Crystal	Space group	System	Theory	Remark	Result
SbPO4	Cmcm	-	DFT (PBEsol)	-	computed minimum vertical band gap 3.818 eV
Ta2AgPdAl2	C2/m	on the lattice of Ta2CuPdAl2	DFT (PBEsol)	-	near-Fermi-level density of states (DOS, window half-width ≈ 0.2 eV) 0.583 states/eV per atom
Pb2Cd2S3Te	Pm	+3% uniaxial strain along [010]	r2SCAN+SOC	-	V/N 30.6 Å3/atom
ZrSi2C3	Imm2	-1.2% biaxial strain in the (100) plane	B3LYP	-	computed bandgap 1.63 eV
Sc2InN3	Immm	-	PET-OMAD-S (machine-learned potential)	-	V/N 11.6 Å3/atom
tetragonal AgCsSe	P4/nmm	-	SG4	-	elastic stiffness constant C33 22.79 GPa; elastic stiffness constant C44 9.71 GPa; Poisson's ratio (Hill) 0.252; polycrystalline P-wave velocity 2.393 km s⁻¹; v_t (polycrystal) 1.379 km s⁻¹; Θ_D (elastic) 147.7 K
tetragonal In₂ZnZr	P4/mmm	P = 1.5 GPa	hybrid DFT (HSE06)	-	near-Fermi-level density of states (DOS, window half-width ≈ 0.2 eV) 0.210 states/eV per atom; mean magnitude of the group velocity on the Fermi surface 10.14 10⁵ m/s
hexagonal Zn₄AuZr	P6/mmm	-	vdW-DF-C09	-	V/N 15.5 Å3/atom
trigonal ZnPbBe₂Te₄	P3m1	using the Be₂HgZnTe₄ cell parameters	DFT (PBEsol)	-	computed bandgap 0.44 eV
Bi2S2Se	Immm	-	PBEsol+D3(BJ)	doubtful	directional harmonic mean hole mass ⟨1/m_h*⟩⁻¹ 0.345 m_0
Zn2AlNO2	Cmc21	-	MS1	-	directional harmonic mean hole mass ⟨1/m_h*⟩⁻¹ 1.136 m_0
orthorhombic ordered Zn₀.₂₅Cd₀.₅Hg₀.₂₅Se	Pmm2	-	PET-OMAD-S+D3(BJ) (machine-learned potential)	-	bulk modulus K 58 GPa
tetragonal ordered Cs₀.₂₅K₀.₂₅Rb₀.₅AgTe	I4mm	-	DFT (PBEsol)	-	lowest optical-branch frequency at the BZ center (negative for an imaginary mode) 34.93 cm-1
monoclinic ordered NbAs₀.₂₅P₀.₇₅	C2	(001)-plane biaxial strain: -0.75%	hybrid DFT (HSE06)	-	computed bandgap 0.00 eV
cubic TiAsH	F4̄3m	-	MS2	-	near-Fermi-level density of states (DOS, window half-width ≈ 0.2 eV) 0.664 states/eV per atom; mean magnitude of the group velocity on the Fermi surface 1.945 10⁵ m/s
Na2InAsI6	R3	-	DFT (PBEsol)	doubtful	ε_∞ (isotropic average) 8.536; static refractive index n(0) averaged over directions 2.922
tetragonal CuAgCaSi₂	I4̄m2	P = 6 GPa	r2SCAN-L	-	near-Fermi-level density of states (DOS, window half-width ≈ 0.2 eV) 0.271 states/eV per atom
trigonal GaPSiS	P3m1	-	DFT-LDA	-	computed minimum vertical band gap 1.642 eV
trigonal Al₃GaIn₂Sb₆	P3m1	-	SOGGA	-	V/N 30.6 Å3/atom
monoclinic Al₂CuSe₃I	Cm	-	DFT-LDA	-	lowest optical-branch frequency at the BZ center (negative for an imaginary mode) 39.56 cm-1
tetragonal Zn₃MnTe₄	P4̄2m	(110)-plane biaxial strain: -0.8%	hybrid DFT (HSE06)	-	lattice parameter along the a axis 6.204 Å; cell parameter along the c axis 6.157 Å; theoretical density 5.336 g/cm3; average nearest-neighbor distance 2.667 Å; minimum distance from Zn to its nearest neighbors 2.659 Å; maximum distance from Zn to its first-shell neighbors 2.668 Å
rhombohedral CrBaF₆	R3̄m	-	DFT (r2SCAN)	doubtful: the run may have ended in a false, metastable or unconverged electronic or spin state	lowest optical-branch frequency at the BZ center (negative for an imaginary mode) -638.9 cm-1
tetragonal NiRu₂Y₃	P4/mmm	-	PET-OMat-S (machine-learned potential)	without LO-TO splitting	highest optical phonon frequency at Γ 206 cm-1
SrLaAg2Ga2	P-3m1	-1.2% uniaxial strain along [11-20]	hybrid DFT (HSE06)	doubtful: it relaxed to a cell whose proportions differ from the given one's by over 8%	near-Fermi-level density of states (DOS, window half-width ≈ 0.2 eV) 0.677 states/eV per atom; elastic strain energy 0.610 meV per atom; uniaxial normal stress (compression negative) -0.539 GPa